With r²SCAN on HSE06 geometries, we obtain for the C_i–Ti_Si center in 4H-silicon carbide (space group P6_3mc) (4H polytype, charge -1, spin 1/2, on the quasi-cubic site of Si, about Cs symmetry) a net spin on all the C atoms of 0.68 electrons, a net spin on all the Si atoms of 0.19 electrons and a net spin on all the Ti atoms of 0.13 electrons.